According to r²SCAN, the (0001) face of vanadium aluminum oxide (VAlO3) [R-3] (13.6 Å film) has a work function of 3.52 eV.
According to GGA-PBEsol, the (110) face of MgLu2Ga intermetallic [Fm-3m] (7.5 Å film) has a surface energy of 1.11 J/m².
At the GGA-PBEsol level, a titanium substitutional on tantalum in Ta2O5 (tantalum pentoxide) [Pbam] (1 in 8) shows a lattice constant a of 5.823 Å, a lattice constant b of 12.00 Å, a lattice constant c of 3.622 Å, a mean distance from the doped site to its 5 nearest neighbours of 1.888 Å and a change in volume per atom of 3.964 %.
According to HSE06@PBE, ordered In1.5Ga0.5O3 [R3] has a calculated band gap of 2.61 eV.
According to GGA-PBE, W2Mo intermetallic [I4/mmm] has a volume of 16.1 Å³ per atom.
According to PBE+D3(BJ), a sheet of BiSb5Te9 [Cm] (2 layers) has an electron affinity of 4.30 eV.
At the DFT-LDA level, ordered In0.4Ga0.2Al0.4P(11-20) surface [R3m] (6.0 Å film) shows an ionization potential of 5.66 eV.
At the GGA-PBE level, the (110) face of cesium cobalt fluoride (Cs3CoF6) [Fm-3m] (10.2 Å film) (remark: not the ground state; doubtful: the run may have ended in a false, metastable or unconverged electronic or spin state) shows a surface energy of 0.23 J/m².